Calculated properties

elemental silicon (Si), substitutional antimony adjacent to substitutional platinum, net spin 0 μB at charge +1 and 1 μB at charge 0
functional: DD-r2SCAN
remark: such values missed their lab check
photoluminescence linewidth at 0 K for recombination of a conduction-band electron with the defect in charge state +1: 0.11 eV
photoluminescence linewidth at 0 K for recombination of a valence-band hole with the defect in charge state 0: 0.11 eV

β-Ga2O3 (C2/m), Al on Ga's site next to a vacancy of O, on the O site with 3 Ga neighbours at a mean 1.91 Å and the Ga site with 6 O neighbours at a mean 2.00 Å, net spin 1 μB at charge +1 and 0 μB at charge 0, in a metastable form at charge 0
functional: HISS
remark: one charge is never the lowest (negative U); the pair isn't bound at some charges; one vibration describes it poorly; the host also self-traps holes; such values missed their lab check
photoluminescence linewidth at 0 K for recombination of a valence-band hole with the defect in charge state 0: 0.53 eV

zinc-blende GaAs (F-43m), interstitial W, net spin 3 μB at charge +3 and 2 μB at charge +2
functional: DD-r2SCAN
remark: such values missed their lab check
photoluminescence linewidth at 0 K for recombination of a conduction-band electron with the defect in charge state +3: 0.12 eV

β-trisilicon tetranitride, antisite silicon on the nitrogen sublattice adjacent to silicon-site aluminum, on the N site with 3 Si neighbours at a mean 1.73 Å, net spin 0 μB at charge 0 and 1 μB at charge -1, in a metastable form at charge -1
functional: HSE
remark: one charge is never the lowest (negative U); the pair isn't bound at some charges; such values missed their lab check
photoluminescence linewidth at 0 K for recombination of a valence-band hole with the defect in charge state -1: 0.43 eV